| Compound | Symmetry | Functional | Result |
|---|---|---|---|
| Ba2HfO4 | I4/mmm | HSE06 | calculated direct band gap 5.05 eV; calculated Eg^SOC 4.85 eV |
| Hg3BeTe4 | I-42m | HSE06 | calculated direct band gap 0.87 eV |
| MgCd2Se3 | Imm2 | HSE06 | calculated direct band gap 2.12 eV; calculated Eg^SOC 2.00 eV |
| monoclinic zinc tin oxide ZnSnO2 | C2/m, no. 12 | r²SCANh | calculated direct band gap 2.86 eV; mass density 5.90 g/cc; energy relative to the most stable decomposition products 144 meV per atom |